Computed values

Q: What does r2SCAN give for Y2Pt4SnSi3 (P-4m2)?
A: The bulk modulus is 149 GPa.

Task: estimate the r2SCAN result for ZrPd15In4 (P4/mmm).
Answer: average Bader charge of Zr 1.83 e, average Bader charge of Pd -0.35 e and average Bader charge of In 0.84 e

Q: What does r2SCAN give for SrPdGe3 (I4mm)?
A: The ε″ (interband, 0.5 eV) is 62, the ε″ (interband, 0.75 eV) is 38, the ε″ (interband, 1 eV) is 30, the ε″ (interband, 1.25 eV) is 20, the ε″ (interband, 1.5 eV) is 15 and the ε″ (interband, 2 eV) is 13.

Task: estimate the r2SCAN shifted to the HSE06 gap result for orthorhombic ordered BaHf<sub>0.75</sub>Ti<sub>0.25</sub>O<sub>3</sub> (Amm2, #38).
Answer: static refractive index n(0) 2.04, optical dielectric constant 4.16, refractive index at 589 nm 2.08, birefringence Δn at long wavelengths 0.021, birefringence value (Δn) at λ = 589 nm 0.024 and Abbe coefficient 37

Q: What does r2SCAN give for monoclinic Cu<sub>2</sub>ZrSe<sub>2</sub>S (C2/m, #12)?
A: The average atomic basin volume of copper from Bader analysis is 13.7 Å³, the average atomic basin volume of zirconium from Bader analysis is 13.3 Å³, the average atomic basin volume of selenium from Bader analysis is 27.8 Å³ and the average atomic basin volume of sulfur from Bader analysis is 26.8 Å³.

Task: estimate the r2SCAN result for monoclinic NaGe (C2/c, #15).
Answer: average Bader charge of Na 0.82 e and average Bader charge of Ge -0.82 e

Task: estimate the r2SCAN with spin–orbit coupling result for tetragonal Zr<sub>2</sub>VZn (P4/mmm, #123).
Answer: magnetocrystalline anisotropy constant 0.41 MJ/m³ and magnetocrystalline anisotropy energy 0.19 meV per magnetic atom

Q: What does r2SCAN give for Cu2SiS3 (Cmc21)?
A: The 44 component of the elastic stiffness tensor in Voigt notation is 32.4 GPa, the 55 component of the elastic stiffness tensor in Voigt notation is 34.5 GPa and the 66 component of the elastic stiffness tensor in Voigt notation is 37.6 GPa.

Task: estimate the r2SCAN result for tetragonal ScMo<sub>2</sub>B<sub>2</sub> (P4/mbm, #127).
Answer: Mo quadrupolar coupling magnitude 2.15 MHz, highest-frequency Mo NQR line 0.606 MHz, principal component of the electric field gradient at the boron site -0.09 ×10²¹ V/m², EFG asymmetry (B) 0.89, B quadrupolar coupling magnitude 0.085 MHz and highest-frequency B NQR line 0.048 MHz

Task: estimate the r2SCAN result for hexagonal Y<sub>3</sub>Mg<sub>3</sub>Zn<sub>2</sub>Al (P-62m, #189).
Answer: principal component of the electric field gradient at the yttrium site -5.58 ×10²¹ V/m², EFG asymmetry (Y) 0.83, principal component of the electric field gradient at the magnesium site 0.17 ×10²¹ V/m², EFG asymmetry (Mg) 0.64, Mg quadrupolar coupling magnitude 0.798 MHz and highest-frequency Mg NQR line 0.224 MHz

Q: What does HSE06 give for C7H8Cl3N (P21/c)?
A: The calculated band gap is 3.91 eV.

Q: What does r2SCAN+rVV10 give for tetragonal Na<sub>2</sub>Tl<sub>2</sub>OBr<sub>2</sub> (I4/mmm, #139)?
A: The effective mass of electrons in the (001) plane is 0.43 m₀ and the m<sub>e</sub>*[001] is 1.3 m₀.